DFT results

Task: estimate the PBEsol + defect scattering theory result for off-center O on Cu's site in Cu2Al3 in P-3m1 (remark: not checked against measurements; another form has nearly the same energy).
Answer: orientationally averaged specific residual resistivity (dilute limit) 22.7 μΩ cm per at.%

Task: estimate the r²SCAN molecular dynamics result for one impact of a neutral 50 eV Ar atom on bare silicon (100) with p(2×2) dimer buckling (incident at 75° from the normal, on a line that passes 1.56 Å from Si at the top and 1.55 Å from Si 0.7 Å below the top, slab at 0 K, at the moment of the greatest force on the projectile) (remark: one trajectory, not a mean).
Answer: force acting on the projectile 11.1 eV/Å, d(projectile–nearest Si) 1.79 angstrom, projectile position along the inward surface normal, with the highest host atom as zero -1.60 angstrom and projectile kinetic energy 44.77 eV

Q: What does harmonic transition-state theory on optB88-vdW//rev-vdW-DF2 give for the reaction MoOI3* → MoI3* + O* on Mo(110) (remark: the same calculation in rev-vdW-DF2 missed its lab check on barriers; a bond is so stretched that an adsorbate may be little more than its pieces; further bonds break past the saddle)?
A: The log10 of the reverse rate coefficient in s⁻¹ per surface site at 300 °C, for unit coverages of the reacting species is 8.4.

Task: estimate the scalar-relativistic PBE0 result for an isolated neutral Cl–I atom pair (lowest potential curve found, separated-atom asymptote set to zero) (remark: not checked against measurements).
Answer: interaction energy ΔE_int at 1.2 Å 75.05 eV, interaction energy ΔE_int at 1.3 Å 49.37 eV, interaction energy ΔE_int at 1.4 Å 31.58 eV, interaction energy ΔE_int at 1.5 Å 19.47 eV, interaction energy ΔE_int at 1.6 Å 11.34 eV and interaction energy ΔE_int at 1.8 Å 2.458 eV

Task: estimate the PBEsol on r²SCAN geometries result for the coherent twin boundary on (10-12) in Re in P63/mmc (remark: not checked against measurements).
Answer: planar fault energy 715 mJ/m²

Q: What does ωB97M-V//ωB97X-D3(BJ) give for the gas-phase dissociation CdBr2⁺ → CdBr⁺ + Br (remark: not checked against measurements)?
A: The fragmentation energy at 0 K is 1.32 eV.

Q: What does CCSD(T)//ωB97X-D3(BJ) give for the metathesis reaction MoF6 + SiH2Cl2 → MoHF5 + SiHCl2F in the gas phase (remark: not checked against measurements; its basis overbinds saddles with such heavy atoms, so the barrier is probably too low)?
A: The enthalpic barrier at 298 K from infinitely separated reactants along the singlet reaction path is 83.4 kJ mol⁻¹.

Task: estimate the RPBE//rev-vdW-DF2 result for the reaction 2 Ir(acac)(CO)2(g) + 11 AlH3(N(CH3)3)(g) → Ir2Al9(s) + 2 AlH2(acac)(g) + 11 N(CH3)3(g) + 4 CO(g) + 29/2 H2(g) (acac: acetylacetonate) (remark: this method missed its lab check, putting depositions too far uphill).
Answer: ΔE_elec of reaction -7.40 eV, Gibbs free energy of reaction at 200 °C and 1 bar partial pressure of each gas -19.19 eV, Gibbs free energy of reaction at 300 °C and 1 bar partial pressure of each gas -21.44 eV and Gibbs free energy of reaction at 400 °C and 1 bar partial pressure of each gas -23.72 eV

Q: What does TASK on r²SCAN geometries give for the 4H polytype of SiC (P6₃mc) in which arsenic occupies 0.781% of the carbon sites (3.8×10²⁰ dopants per cm³) (dopants: neutral and periodic, site: hexagonal, neighbors: 4 Si, lattice: undoped r2SCAN, site symmetry: 3m, SOC: off) (remark: not checked against measurements; another form is close in energy, and other methods may prefer it)?
A: The Fermi level position with respect to the conduction band edge (EF − Ec) is 0.184 eV.

Q: What does r²SCAN+rVV10 give for S replacing one P atom in isolated phosphorene (remark: such values missed their lab check)?
A: The (1+/0) level relative to the valence band maximum is 0.00 eV, the (1+/0) level's depth below the conduction band minimum is 1.03 eV, the (+1/0) charge transition level relative to the vacuum level is -5.19 eV, the (0/1−) level relative to the valence band maximum is 1.13 eV, the (0/1−) level's depth below the conduction band minimum is -0.09 eV and the (0/-1) charge transition level relative to the vacuum level is -4.07 eV.

Task: estimate the DD-PBE0 + transition-state theory with r²SCAN prefactors result for O-site vacancy in amorphous quaternary In–Ga–Zn–O, In:Ga:Zn = 3:1:2 (168-atom cell, configuration 3) (remark: a learned potential made the glass; not checked against measurements; corrected for the glass's own relaxation).
Answer: lg(D / cm² s⁻¹) at 100 °C, Fermi level at EC, with trapping at charge 0 -20.7, lg(D / cm² s⁻¹) at 200 °C, Fermi level at EC, with trapping at charge 0 -16.5 and lg(D / cm² s⁻¹) at 400 °C, Fermi level at EC, with trapping at charge 0 -12.0

Task: estimate the ωB97M-V//r²SCAN+rVV10 result for the reaction O-H* + HfCp(NMe2)3 → O-Hf(C5H5)(NMe2)2* + HNMe2 (HfCp(NMe2)3 = (cyclopentadienyl)tris(dimethylamido)hafnium) on amorphous Si2N2O (1.7 NH2/nm², 3.4 OH/nm², 3.4 NH/nm²) (simulation cell cross-section 1.18 nm²) (remark: r2SCAN+rVV10 missed its lab check on barriers; its edge-sharing tetrahedra may be unusually reactive; one patch of a glass that a learned potential made; the slab has a lower form).
Answer: energy barrier with respect to the adsorbed state 0.14 eV and apparent barrier (transition state vs. separated reactants) -0.89 eV

Q: What does PBE0-D3(BJ)//ωB97X-D3(BJ) give for the gas-phase dissociative electron attachment e⁻ + CrCp2 → CrCp + Cp⁻ (remark: not checked against measurements)?
A: The thermochemical threshold at 0 K is 1.98 eV.

Task: estimate the transition-state theory on optB88-vdW//r²SCAN+rVV10 result for the reaction O-H* + HfCp(OMe)3 → O-Hf(C5H5)(OMe)2* + MeOH (HfCp(OMe)3 = (cyclopentadienyl)trimethoxohafnium) at a full inhibitor layer of acetic acid (bound by AcOH + OH* → C2H3O2* + H2O; 3.4 per nm²), less one molecule per cell, on amorphous SiO2 surface bearing 4.1 OH groups per nm² (A = 1.45 nm², P = 10 Pa) (remark: not checked against measurements; one patch of a glass that a learned potential made; the slab has a lower form; with estimated vibrations).
Answer: Arrhenius activation energy of the reaction from the adsorbed state at 250 °C 0.41 eV, base-10 logarithm of the unimolecular rate constant from the adsorbed state in s⁻¹ at 250 °C 9.2, log10(k_rev/s⁻¹) at 250 °C 7.5, Arrhenius activation energy for product desorption into the gas phase at 250 °C 0.50 eV, log10 k_des (k_des in s⁻¹) for the gaseous product at 250 °C 12.1 and log10 of the fraction of impinging molecules that react at 250 °C -0.9

Q: What does HSE06+rVV10 on r²SCAN+rVV10 geometries give for one Ni atom on free-standing pristine monolayer GaSe (remark: not checked against measurements)?
A: The penetration barrier through the sheet from the most stable site is 1.49 eV.

Q: What does DD-PBE0 + transition-state theory with r²SCAN prefactors give for H at an interstitial site in low-density amorphous InGaZnO4, ρ = 5.24 g cm⁻³ (168-atom cell, configuration 5) (remark: a learned potential made the glass; the activation energy is too high, to judge by measurements)?
A: The diffusion activation energy of the defect (charge state +1, 100–400 °C) is 1.13 eV and the log10 D0 (cm²/s), q = +1, 100–400 °C is -1.7.

Q: What does transition-state theory on PBE0-D3(BJ) give for the gas-phase reaction GeCl3(NMe2) → GeHCl3 + MeN=CH2 (remark: not checked against measurements)?
A: The log10 k∞ (s⁻¹) at 200 °C is -19.8, the log10 k∞ (s⁻¹) at 300 °C is -14.0 and the log10 k∞ (s⁻¹) at 400 °C is -9.9.

Q: What does transition-state theory on r²SCAN+rVV10 give for the reaction O-H* + MoO2Cl2 → O-MoO2Cl* + HCl at a full inhibitor layer of acetic acid (bound by AcOH + OH* → C2H3O2* + H2O; 3.9 per nm²), less one molecule per cell, on amorphous Ta2O5 surface bearing 4.7 OH groups per nm² (A = 1.27 nm², P = 10 Pa) (remark: not checked against measurements; from a constrained structure, not a true saddle; one patch of a glass that a learned potential made; other bonds change too; the slab has a lower form; with estimated vibrations)?
A: The log₁₀ of the net reaction rate per surface site (s⁻¹) at 250 °C, side reactions ignored is 0.8, the log₁₀ of the net reaction rate per surface site (s⁻¹) at 400 °C, side reactions ignored is 2.3 and the log₁₀ of the net reaction rate per surface site (s⁻¹) at 550 °C, side reactions ignored is 1.7.

Q: What does scalar-relativistic MP2 give for an isolated neutral Ne–Hf atom pair (lowest state found, impact parameter b = 0, vs. Ecm) (remark: not checked against measurements; lacks spin-orbit coupling, which matters here; less sure, as one determinant describes the pair poorly)?
A: The r_min(E = 100 eV) is 0.935 angstrom and the r_min(E = 300 eV) is 0.711 angstrom.

Task: estimate the r²SCAN ΔSCF on r²SCAN+rVV10 geometries result for a Se atom (in HSe; bonded to H, and to 3 Ru of the surface) of reacted H2Se (split into HSe (on Ru) and H (on Ru)) on (0001) face of ruthenium with 25% of its hcp hollows filled by oxygen in a 2×2 superstructure (at a coverage of 0.99/nm²) (remark: its lab check passed, but had no case like this; its calibration, in a metal, may not carry over; other products may be lower).
Answer: selenium 3d5/2 electron binding energy below the Fermi level after calibration against a single experimental peak 54.62 eV

Task: estimate the HSE06 on r²SCAN geometries result for an O atom (bonded to 3 In and 1 Ga; 3.16 Å from the defect) at an O vacancy holding one H (charge +1; as H on metal; the missing O was bonded to 1 In and 3 Ga; nearest metals Ga at 1.8 Å, In at 2.0 Å, Ga at 2.5 Å, Ga at 2.7 Å and Ga at 3.0 Å) in non-crystalline In-Ga oxide of metal composition In:Ga = 1:1 (remark: such values missed their lab check; a learned potential made the glass).
Answer: ¹⁷O C_Q 3.88 MHz

Q: What does r²SCAN on r²SCAN+rVV10 geometries give for one Ne atom in sp²-hybridized amorphous BN (one cell's bottleneck, 6 B/6 N ring, center 1.88 Å from nearest undisplaced glass atom, min. contact Ne–B 2.17 Å) (remark: not checked against measurements; the glass is a bond-switching model; counted from a lower form of the glass)?
A: The activation energy for diffusion, from the most stable site to the top of the easiest path through the glass is 3.15 eV.

Task: estimate the HSE06 (partly with r²SCAN force constants) + T-matrix and Boltzmann transport result for Zn in an interstitial position (Zn_{i}) in cubic boron arsenide in No. 216 (defect charge +2, concentration 1e20 cm⁻³, carrier-phonon scattering not included) (remark: the same calculation in r2SCAN missed its lab check on dopants that give free carriers).
Answer: mean phonon-defect scattering rate at 1.5 THz (force-constant perturbation only) 0.11 ns⁻¹, mean phonon-defect scattering rate at 2 THz (force-constant perturbation only) 0.39 ns⁻¹, mean phonon-defect scattering rate at 3 THz (force-constant perturbation only) 2.9 ns⁻¹, mean phonon-defect scattering rate at 4 THz (force-constant perturbation only) 19 ns⁻¹, mean phonon-defect scattering rate at 6 THz (force-constant perturbation only) 74 ns⁻¹ and mean phonon-defect scattering rate at 8 THz (force-constant perturbation only) 83 ns⁻¹

Q: What does r²SCAN+rVV10 give for the pristine monoclinic ZrO2(-111) slab after adding 5.3 HBr per nm² as adsorbate (1.33 nm^2 surface supercell) (remark: a rebuilt layer, which a real surface needn't reach; from a provisional projection)?
A: The initial-state average ICOHP of the back bonds to O left unbroken, for surface Zr that gains 1 added Br neighbors is -4.10 eV and the final-state average ICOHP of the unbroken back bonds to O of surface Zr atoms having 1 added Br neighbours is -4.12 eV.

Task: estimate the r2SCAN result for an interstitial Cu atom in a-SiOₓ (x = 1.75) (in the +1 charge state, mean over the most stable site of each cell) (remark: this method missed its lab check; the glass is a bond-switching model).
Answer: minimum interatomic distance to Cu 1.96 angstrom

Task: estimate the transition-state theory on r²SCAN-D4//PBE0-D3(BJ) result for the gas-phase reaction ZnMe(nPr) → ZnHMe + propene (remark: not checked against measurements).
Answer: log10 k∞ (s⁻¹) at 200 °C -5.5, log10 k∞ (s⁻¹) at 300 °C -2.2 and log10 k∞ (s⁻¹) at 400 °C 0.1

Task: estimate the ωB97M-V//ωB97X-D3(BJ) result for gaseous Ni(C2H4)⁺ (cation of: (ethylene)nickel).
Answer: spin multiplicity of the lowest electronic state 2

Task: estimate the HSE06-D3(BJ)//r²SCAN+rVV10 result for the etch step (*Si)SiF3 + HF(g) + H2O(g) → *SiH + H2O(g) + SiF4(g) (HF breaking the last Si-Si back bond, with H2O as the proton's relay; once the site has reacted with 2 HF) on Si0.5Ge0.5(100)-(2×1), with one H on each dimer atom (at the Si that starts bonded to F at 1.58, F at 1.59, F at 1.59 and Si at 2.33 Å, whose 2.33 Å bond breaks, 1.22 nm² cell) (remark: its k-points omit Γ, so the gap may be too wide; may include the relief of strain in an etched pit; one random arrangement of the alloy).
Answer: calculated E_LUMO − E_HOMO of the reacted thin slab (surface states counted, any gas product removed) 2.23 eV, top of the slab's occupied states relative to vacuum at the end of the step, with any evolved gas removed -5.30 eV and E_LUMO of the reacted slab (E_vac = 0, any gas product removed) -3.07 eV

Q: What does r2SCAN give for an H atom (neighbours Zn at 1.59 Å (which has 3 O), In at 2.18 Å (5 O); nearest O at 2.54 and 2.83 Å) at an O vacancy holding two H (charge 0; as two H on metals; the missing O was bonded to 2 In, 1 Ga and 1 Zn; nearest metals Zn at 1.9 Å, In at 2.2 Å, Ga at 2.3 Å, In at 2.6 Å and Zn at 3.1 Å) in amorphous In-Ga-Zn-O (In:Ga:Zn = 2:1:2) (remark: such values missed their lab check, which had only other elements; a learned potential made the glass; includes a lasting rearrangement of the glass)?
A: The ²H QCC (C_Q) is 0.070 MHz and the quadrupolar asymmetry is 0.03.

Q: What does r²SCAN ΔSCF on r²SCAN+rVV10 geometries give for a surface O atom (bonded to 2 Hf, and to C of the adsorbate; 0.9 Å below the adsorbate-free surface's top heavy atom) beside intact adsorbed MeCHO on surface-hydroxylated m-HfO2(-111) (2.3 OH_t and 2.3 OH_br per nm²) (at a coverage of 0.76/nm²) (remark: its lab check passed, but had no case like this; a bond of the surface opens)?
A: The EB(O 1s) (adsorbate-free surface E_vac = 0, calibrated to one experimental line) is 536.35 eV, the ΔBE(O 1s) vs. the substrate peak is 1.15 eV, the initial-state O 1s chemical shift referenced to the substrate signal is 0.70 eV and the O 1s final-state shift vs. the substrate line is 0.45 eV.

Q: What does HSE06 on r²SCAN geometries give for an O atom (neighbours In at 2.19 Å (which has 6 O), Zn at 2.21 Å (4 O), In at 2.24 Å (5 O), In at 2.27 Å (6 O), In at 2.41 Å (4 O); 2.98 Å from the defect) at an O vacancy (charge +1; the missing O was bonded to 3 In and 1 Zn; nearest metals In at 1.8 Å, In at 2.2 Å, Zn at 2.2 Å, In at 2.8 Å and In at 3.6 Å) in amorphous In-Zn oxide (In:Zn = 2:1) (remark: a learned potential made the glass; it may ionize in a larger cell; this form is never the stable one in HSE06)?
A: The local s spin magnetization inside the PAW sphere is 0.009 electrons and the p-electron spin moment of the atom within its PAW sphere is 0.057 electrons.

Q: What does HSE06 on r²SCAN geometries give for an O atom (bonded to 4 Ga; 2.24 Å from the defect) at an O vacancy holding one H (charge +1; as H on metal; the missing O was bonded to 3 Ga; nearest metals Ga at 1.8 Å, Ga at 1.9 Å, Ga at 2.4 Å, Ga at 3.3 Å and Ga at 3.6 Å) in amorphous Ga2O3 (remark: such values missed their lab check; a learned potential made the glass)?
A: The ¹⁷O C_Q is 2.62 MHz.